Calculations on an F atom (bonded to 2 Hf of the surface; F-surface Hf 2.11 to 2.14 Å) of the adsorbed product of the step WF5* → WF4* + F* (earlier: WF6 dissociates at its bond to F) on clean monoclinic HfO₂(1̄11) surface (coverage 0.76 per nm²) with r²SCAN on r²SCAN+rVV10 geometries (remark: the product may have lower forms) yield a Bader atomic charge q(F) in the electronic ground state of -0.75 e, a q_Bader(F) with the core hole (hole charge included) of 0.00 e and a gain in QTAIM electron population of the adsorbate due to the core hole (exaggerates the charge transfer) of 0.23.
Calculations on an F atom (in F5W; bonded to W; accepting an H bond from O; one of 4 alike) of the adsorbed product of the step O-H* + WF6 → O-WF5* + HF on hydroxylated rutile SnO₂(110) with terminal OH groups at 4.7 per nm² and bridging OH groups at 4.7 per nm² (coverage 0.78 per nm²) with r²SCAN on r²SCAN+rVV10 geometries (remark: the product may have lower forms) yield a Bader atomic charge q(F) in the electronic ground state of -0.63 e, a q_Bader(F) with the core hole (hole charge included) of 0.04 e, a gain in QTAIM electron population of the adsorbate due to the core hole (exaggerates the charge transfer) of 0.18 and a range of initial-state F 1s core-level shifts among like atoms (max − min) of 0.46 eV.
Calculations on an F atom (bonded to C; one of 6 alike) of intact adsorbed hexafluoroacetylacetone (enol) on clean Ta(110) (coverage 0.81 per nm²) with r²SCAN on r²SCAN+rVV10 geometries yield a Bader atomic charge q(F) in the electronic ground state of -0.67 e, a q_Bader(F) with the core hole (hole charge included) of 0.04 e, a gain in QTAIM electron population of the adsorbate due to the core hole (exaggerates the charge transfer) of 0.45 and a range of initial-state F 1s core-level shifts among like atoms (max − min) of 0.46 eV.
With r²SCAN on r²SCAN+rVV10 geometries, we obtain for an F atom (in ClF2; bonded to Cl, and to Zn of the surface) of reacted ClF3 (split into ClF2 (on O and Zn) and F (on Zn)) on bare wurtzite ZnO(10-10) (coverage 0.75 per nm²) (remark: other products may be lower) a Bader atomic charge q(F) in the electronic ground state of -0.60 e.
Calculations on a single F atom inserted into amorphous WSi₂ (in one cell, at the most stable site, with nearby atoms Si 1.65, Si 2.71, Si 2.72 Å away) with DFT-r2SCAN (remark: a most stable site has a host atom moved to another place, and a lower one may have been missed; a learned potential made the glass) yield a F Bader charge of -0.91 e, an estimated fluorine partial volume v_F of 8.9 Å3 and a greatest distance moved by a host atom (one of the silicon atoms) of 2.62 Å.
With r²SCAN on r²SCAN+rVV10 geometries, we obtain for a surface F atom (bonded to Al; accepting an H bond from O; level with the adsorbate-free surface's top heavy atom) beside intact adsorbed acetic acid on (0001) surface of AlN with three fluorine atoms for every four outermost aluminum atoms (coverage 1.00 per nm²) (remark: the slab has an unscreened polarization field; a bond of the surface opens) a Bader atomic charge q(F) in the electronic ground state of -0.83 e and a q_Bader(F) with the core hole (hole charge included) of -0.02 e.
Calculations on an F atom (in F5W; bonded to W; F-W 1.86 Å) of reacted WF6 (split into F5W (on Ge and Si) and F (on Si)) on bare Si0.5Ge0.5(100), with buckled dimers (p(2×2)) (coverage 0.82 per nm²) with r²SCAN on r²SCAN+rVV10 geometries (remark: one random arrangement of the alloy; other products may be lower) yield a Bader atomic charge q(F) in the electronic ground state of -0.57 e.
Calculations on an F atom (bonded to C; one of 2 alike) of intact adsorbed CF2 on clean Al(111) (coverage 0.91 per nm²) with r²SCAN on r²SCAN+rVV10 geometries (remark: at best metastable, as a reacted form is lower) yield a Bader atomic charge q(F) in the electronic ground state of -0.68 e, a q_Bader(F) with the core hole (hole charge included) of 0.01 e and a gain in QTAIM electron population of the adsorbate due to the core hole (exaggerates the charge transfer) of 0.61.
With DFT-r2SCAN, we obtain for a single F atom inserted into amorphous W₂C (in one cell, at the highest saddle of the easiest endless path, with nearby atoms W 2.05, W 2.05, W 2.06 Å away) (remark: a learned potential made the glass) a F Bader charge of -0.82 e, an estimated fluorine partial volume v_F of 11.8 Å3 and a greatest distance moved by a host atom (one of the tungsten atoms) of 0.42 Å.
Calculations on an F atom (bonded to B; one of 3 alike) of intact adsorbed BF3 on hydroxyl-covered anatase TiO₂(001) with a terminal OH density of 4.7 × 10¹⁴ cm⁻² (coverage 0.78 per nm²) with r²SCAN on r²SCAN+rVV10 geometries (remark: the real surface's full reconstruction is left out) yield a Bader atomic charge q(F) in the electronic ground state of -0.84 e, a q_Bader(F) with the core hole (hole charge included) of 0.00 e, a gain in QTAIM electron population of the adsorbate due to the core hole (exaggerates the charge transfer) of 0.10 and a range of initial-state F 1s core-level shifts among like atoms (max − min) of 0.35 eV.
Calculations on an F atom (in F4W; bonded to W; one of 2 alike) of the adsorbed product of the step WF5* → WF4* + F* (earlier: WF6 dissociates at its bond to F) on clean monoclinic ZrO₂(1̄11) surface (coverage 0.75 per nm²) with r²SCAN on r²SCAN+rVV10 geometries (remark: the product may have lower forms) yield a Bader atomic charge q(F) in the electronic ground state of -0.59 e, a q_Bader(F) with the core hole (hole charge included) of 0.07 e, a gain in QTAIM electron population of the adsorbate due to the core hole (exaggerates the charge transfer) of 0.40 and a range of initial-state F 1s core-level shifts among like atoms (max − min) of 0.16 eV.
Calculations on an F atom (bonded to C; F-C 1.39 Å; one of 3 alike) of intact adsorbed hexafluorobutadiene on bare β-Si3N4(0001) (coverage 0.67 per nm²) with r²SCAN on r²SCAN+rVV10 geometries (remark: the surface is metastable, as it has a lower form; at best metastable, as a reacted form is lower) yield a Bader atomic charge q(F) in the electronic ground state of -0.67 e, a q_Bader(F) with the core hole (hole charge included) of 0.04 e, a gain in QTAIM electron population of the adsorbate due to the core hole (exaggerates the charge transfer) of 0.26 and a range of initial-state F 1s core-level shifts among like atoms (max − min) of 0.23 eV.